Relaxed structures from a DFT study of P at the Σ9 (114)[1-10] symmetric tilt grain boundary in fcc Cu

They can include metastable forms and reference structures, such as a clean host or a free molecule. Learned potentials proposed many of the starting structures, and made any amorphous part.

A bicrystal and its third vector (Cu215P), relaxed in r2SCAN:
216
Lattice="10.1135 0 0 5.0567 10.727 0.0076 0 0.0164 22.9229" pbc="T T T"
Cu 5.693 7.979 0.041
Cu 8.221 7.977 0.037
Cu 10.75 7.98 0.039
Cu 13.279 7.977 0.037
Cu 3.166 4.629 0.599
Cu 5.693 4.628 0.6
Cu 8.221 4.629 0.599
Cu 10.75 4.631 0.597
Cu 0.636 0.576 1.015
Cu 3.165 0.577 1.015
Cu 5.693 0.576 1.012
Cu 8.221 0.577 1.015
Cu 4.43 6.587 1.577
Cu 6.956 6.587 1.577
Cu 9.485 6.589 1.575
Cu 12.015 6.589 1.575
Cu 4.429 9.207 2.003
Cu 6.957 9.208 2.003
Cu 9.484 9.205 2.002
Cu 12.016 9.205 2.002
Cu 3.163 2.74 2.147
Cu 5.693 2.739 2.147
Cu 8.223 2.74 2.147
Cu 10.75 2.74 2.144
Cu 3.163 5.026 3.02
Cu 5.693 5.026 3.023
Cu 8.223 5.026 3.02
Cu 10.75 5.024 3.017
Cu 4.428 0.826 3.149
Cu 6.958 0.827 3.149
Cu 1.899 0.827 3.151
Cu 9.487 0.827 3.151
Cu 5.693 7.466 3.561
Cu 8.221 7.464 3.56
Cu 10.75 7.457 3.562
Cu 13.279 7.464 3.56
Cu 1.9 3.257 4.221
Cu 4.427 3.257 4.222
Cu 6.959 3.257 4.222
Cu 9.486 3.257 4.221
Cu 10.75 9.75 4.276
Cu 5.693 9.757 4.296
Cu 8.218 9.756 4.293
Cu 13.282 9.756 4.293
Cu 4.427 5.739 5.028
Cu 6.96 5.739 5.028
Cu 9.487 5.734 5.03
Cu 12.013 5.734 5.03
Cu 3.16 1.402 5.231
Cu 5.693 1.403 5.222
Cu 8.225 1.402 5.231
Cu 10.75 1.406 5.231
Cu 4.428 8.047 5.732
Cu 6.958 8.047 5.732
Cu 9.483 8.041 5.727
Cu 12.016 8.041 5.727
Cu 3.163 3.966 6.235
Cu 5.693 3.973 6.231
Cu 8.223 3.966 6.235
Cu 10.75 3.961 6.23
Cu 6.95 10.359 6.443
Cu 9.491 10.352 6.413
Cu 12.008 10.352 6.413
Cu 14.55 10.359 6.443
Cu 1.897 2.109 7.249
Cu 4.434 2.115 7.231
Cu 6.952 2.115 7.231
Cu 9.489 2.109 7.249
Cu 3.159 6.334 7.175
Cu 5.693 6.343 7.161
Cu 8.227 6.334 7.175
Cu 10.75 6.329 7.173
Cu 5.693 8.625 7.903
Cu 8.22 8.632 7.894
Cu 10.75 8.624 7.887
Cu 13.28 8.632 7.894
Cu 9.494 4.521 8.325
Cu 12.005 4.521 8.325
Cu 4.432 4.554 8.315
Cu 6.954 4.554 8.315
Cu 3.189 0.339 8.414
Cu 5.693 0.339 8.431
Cu 8.197 0.339 8.414
Cu 0.636 0.334 8.477
Cu 3.189 2.636 9.303
Cu 5.693 2.631 9.313
Cu 8.196 2.636 9.303
Cu 10.75 2.593 9.357
Cu 4.423 6.889 9.463
Cu 6.963 6.889 9.463
Cu 9.49 6.879 9.461
Cu 12.01 6.879 9.461
Cu 6.966 9.496 9.879
Cu 9.49 9.496 9.873
Cu 12.009 9.496 9.873
Cu 14.533 9.496 9.879
Cu 3.156 4.774 10.46
Cu 5.693 4.793 10.455
Cu 8.229 4.774 10.46
Cu 10.75 4.768 10.469
Cu 3.188 0.73 10.837
Cu 8.197 0.73 10.837
P 0.637 0.715 10.866
Cu 5.693 0.736 10.852
Cu 5.693 8.077 11.412
Cu 8.225 8.12 11.425
Cu 10.75 8.115 11.421
Cu 13.275 8.12 11.425
Cu 1.899 2.696 11.52
Cu 9.486 2.696 11.52
Cu 4.43 2.751 11.499
Cu 6.956 2.751 11.499
Cu 4.418 6.098 12.064
Cu 6.968 6.097 12.064
Cu 9.488 6.104 12.06
Cu 12.012 6.104 12.06
Cu 6.94 10.213 12.456
Cu 9.486 10.161 12.472
Cu 12.013 10.161 12.472
Cu 14.559 10.213 12.456
Cu 3.155 4.134 13.033
Cu 5.693 4.149 13.039
Cu 8.23 4.134 13.033
Cu 10.75 4.142 13.036
Cu 3.179 1.544 13.495
Cu 5.693 1.533 13.471
Cu 8.206 1.544 13.495
Cu 10.75 1.572 13.57
Cu 4.431 8.025 13.587
Cu 6.955 8.025 13.587
Cu 9.486 8.003 13.601
Cu 12.013 8.003 13.601
Cu 4.424 5.722 14.472
Cu 6.961 5.722 14.472
Cu 9.486 5.719 14.477
Cu 12.013 5.719 14.477
Cu 5.693 9.924 14.616
Cu 8.216 9.924 14.6
Cu 10.75 9.917 14.611
Cu 13.283 9.924 14.6
Cu 1.905 3.292 15.037
Cu 4.432 3.291 15.032
Cu 6.953 3.291 15.032
Cu 9.481 3.292 15.037
Cu 5.693 7.49 15.666
Cu 8.219 7.494 15.67
Cu 10.75 7.492 15.674
Cu 13.28 7.494 15.67
Cu 1.906 0.992 15.766
Cu 4.432 0.992 15.758
Cu 6.954 0.992 15.758
Cu 9.48 0.992 15.766
Cu 3.164 5.017 16.49
Cu 5.693 5.021 16.489
Cu 8.222 5.017 16.49
Cu 10.75 5.019 16.492
Cu 4.429 9.342 16.694
Cu 6.957 9.342 16.694
Cu 9.482 9.345 16.688
Cu 12.017 9.345 16.688
Cu 3.166 2.707 17.199
Cu 5.693 2.708 17.198
Cu 8.219 2.707 17.199
Cu 10.75 2.711 17.203
Cu 4.428 6.795 17.686
Cu 6.958 6.795 17.686
Cu 9.485 6.797 17.687
Cu 12.015 6.797 17.687
Cu 0.636 0.395 17.894
Cu 3.166 0.393 17.893
Cu 5.693 0.394 17.896
Cu 8.22 0.393 17.893
Cu 4.429 4.422 18.633
Cu 6.957 4.422 18.633
Cu 9.485 4.423 18.635
Cu 12.015 4.423 18.635
Cu 5.693 8.646 18.708
Cu 8.222 8.648 18.709
Cu 13.277 8.648 18.709
Cu 10.75 8.651 18.705
Cu 1.902 2.128 19.364
Cu 4.429 2.126 19.361
Cu 6.957 2.126 19.361
Cu 9.484 2.128 19.364
Cu 3.165 6.225 19.771
Cu 5.693 6.223 19.77
Cu 8.221 6.225 19.771
Cu 10.75 6.225 19.771
Cu 6.957 10.42 19.905
Cu 9.485 10.421 19.907
Cu 12.014 10.421 19.907
Cu 14.542 10.42 19.905
Cu 4.43 8.134 20.783
Cu 6.956 8.134 20.783
Cu 9.486 8.135 20.782
Cu 12.013 8.135 20.782
Cu 3.165 3.876 20.922
Cu 5.693 3.872 20.922
Cu 8.221 3.876 20.923
Cu 10.75 3.876 20.922
Cu 0.636 1.259 21.349
Cu 3.165 1.259 21.349
Cu 5.693 1.258 21.349
Cu 8.221 1.259 21.349
Cu 4.431 5.971 21.91
Cu 6.955 5.971 21.91
Cu 9.485 5.973 21.909
Cu 12.015 5.973 21.909
Cu 6.957 10.028 22.324
Cu 9.484 10.027 22.325
Cu 12.016 10.027 22.325
Cu 14.543 10.028 22.324
Cu 1.901 2.647 22.889
Cu 4.428 2.645 22.89
Cu 6.958 2.645 22.89
Cu 9.485 2.647 22.889
